Crystal	Symmetry	System	Functional	Remark	Solute-vacancy binding energy (positive if they attract) [eV]
ditantalum nitride	P-31m	vacancy-assisted platinum migration, on Ta's site, paired with a vacancy of Ta	PBEsol on r2SCAN geometries	not checked against measurements; the host rearranges differently round the pair and the lone vacancy	0.47
vanadium aluminum carbide	P6_3/mmc	vacancy-assisted antimony migration, on Al's site, paired with a vacancy of Al	optB86b-vdW on r2SCAN geometries	not checked against measurements	0.51
tantalum hemicarbide	P-3m1	vacancy-assisted vanadium migration, on Ta's site, paired with a vacancy of Ta	RPBE on r2SCAN geometries	not checked against measurements	0.10
titanium disilicide	Fddd	vacancy-assisted osmium migration, on Ti's site, paired with a vacancy of Ti, axes a < b < c	RPBE on r2SCAN geometries	not checked against measurements	0.37
HfB2	P6/mmm	V migration by the vacancy mechanism, on Hf's site, paired with a vacancy of Hf	RPBE on r2SCAN geometries	not checked against measurements; may not be converged with the cell's size	0.31
niobium trialuminide	I4/mmm	vacancy-assisted magnesium migration, on Al's site, paired with a vacancy of Al	PBEsol on r2SCAN geometries	not checked against measurements	-0.05
trinickel silicide	Pm-3m	vacancy-assisted magnesium migration, on Ni's site, paired with a vacancy of Ni	RPBE on r2SCAN geometries	not checked against measurements	0.24
ditungsten carbide	P-31m	vacancy-assisted tin migration, on W's site, paired with a vacancy of W	optB86b-vdW on r2SCAN geometries	not checked against measurements; the host rearranges differently round the pair and the lone vacancy	1.46
zirconium disilicide	Cmcm	vacancy-assisted ruthenium migration, on Zr's site, paired with a vacancy of Zr, axes c < a < b	DFT (r2SCAN)	not checked against measurements	0.17
nickel disilicide	Fm-3m	vacancy-assisted iron migration, on Ni's site, paired with a vacancy of Ni	RPBE on r2SCAN geometries	not checked against measurements	-0.02
Ti2CN	I4_1/amd	diffusion of titanium-site germanium via titanium vacancies, an ordered alloy	DFT (r2SCAN)	not checked against measurements	0.32
ruthenium monosilicide	Pm-3m	vacancy-assisted rhenium migration, on Ru's site, paired with a vacancy of Ru	DFT (r2SCAN)	not checked against measurements	-0.13
titanium silicon carbide	P6_3/mmc	vacancy-assisted cadmium migration, on Si's site, paired with a vacancy of Si	PBEsol on r2SCAN geometries	not checked against measurements	-0.01
Ni2Al3	P-3m1	vacancy-assisted cadmium migration, on Al's site, paired with a vacancy of Al	optB86b-vdW on r2SCAN geometries	not checked against measurements; the host rearranges differently round the pair and the lone vacancy; in the lowest pair an atom of Ni has filled the Al vacancy and left its own site empty	0.40
dimolybdenum carbide	Pbcn	vacancy-assisted palladium migration, on Mo's site, paired with a vacancy of Mo, axes a < c < b	optB86b-vdW on r2SCAN geometries	not checked against measurements	0.43
trimolybdenum silicide	Pm-3n	vacancy-assisted manganese migration, on Mo's site, paired with a vacancy of Mo	PBEsol on r2SCAN geometries	not checked against measurements	-0.18
TaB2	P6/mmm	Nb migration by the vacancy mechanism, on Ta's site, paired with a vacancy of Ta	RPBE on r2SCAN geometries	not checked against measurements	-0.01
molybdenum phosphide	P-6m2	vacancy-assisted rhenium migration, on Mo's site, paired with a vacancy of Mo	optB86b-vdW on r2SCAN geometries	not checked against measurements	0.11
tungsten disilicide	I4/mmm	vacancy-assisted scandium migration, on W's site, paired with a vacancy of W	DFT (r2SCAN)	not checked against measurements; may not be converged with the cell's size	0.15
zirconium carbide	Fm-3m	vacancy-assisted tungsten migration, on Zr's site, paired with a vacancy of Zr	optB86b-vdW on r2SCAN geometries	not checked against measurements	0.69
Mo3Al	Pm-3n	vacancy-assisted nickel migration, on Mo's site, paired with a vacancy of Mo	DFT (r2SCAN)	not checked against measurements	0.52
Ti2AlC	P63/mmc	Au migration by the vacancy mechanism, on Al's site, paired with a vacancy of Al	PBEsol on r2SCAN geometries	not checked against measurements	0.21